Simulation summary

Cd3 Hg1 S2 Se2 in R3m was studied in HSE06 hybrid DFT, where its lowest optical-branch frequency at the BZ center (negative for an imaginary mode) equals 25.81 cm⁻¹. Within HISS, Ba2 Ca1 Sb2 Sr1 in P-4m2 is found to have a lowest optical-branch frequency at the BZ center (negative for an imaginary mode) of 38.18 cm⁻¹. Within SevenNet-0 (machine-learned potential), SrCaO2 in Pnma is found to have a lowest optical-branch frequency at the BZ center (negative for an imaginary mode) of 25.80 cm⁻¹. Br1 I3 O4 Sc4 in Cm was studied in r2SCAN+D3(BJ), where its lowest optical-branch frequency at the BZ center (negative for an imaginary mode) equals 26.09 cm⁻¹. CuGaS2 in P-4m2 (on the lattice of CuGaSe2) was studied in r2SCAN meta-GGA, where its lowest optical-branch frequency at the BZ center (negative for an imaginary mode) equals 66.48 cm⁻¹. Within r2SCAN meta-GGA, Ag1 Ca1 Mg1 Si2 in I-4m2 is found to have a lowest optical-branch frequency at the BZ center (negative for an imaginary mode) of 113.7 cm⁻¹. Fe1 Li1 O6 Ti2 in R3 was studied in MACE-MPA-0 (machine-learned potential) (remark: not the ground state), where its lowest optical-branch frequency at the BZ center (negative for an imaginary mode) equals 178.6 cm⁻¹. Zr3AgAl3Si2 in P-62m was studied in GGA-PBEsol, where its lowest optical-branch frequency at the BZ center (negative for an imaginary mode) equals 84.43 cm⁻¹. Within GGA-PBEsol, Ag2PbO2 in C2/c (+2.4% biaxial strain in the (010) plane) is found to have a lowest optical-branch frequency at the BZ center (negative for an imaginary mode) of 41.47 cm⁻¹. Within PET-OMAD-S (machine-learned potential), W1 Zr1 in Fd-3m is found to have a lowest optical-branch frequency at the BZ center (negative for an imaginary mode) of 115.3 cm⁻¹. Cd2Hg2SeS3 in C2 was studied in GGA-PBEsol, where its lowest optical-branch frequency at the BZ center (negative for an imaginary mode) equals 29.29 cm⁻¹. Within HSE06 hybrid DFT, Mg3STe2 in Imm2 is found to have a lowest optical-branch frequency at the BZ center (negative for an imaginary mode) of 56.36 cm⁻¹.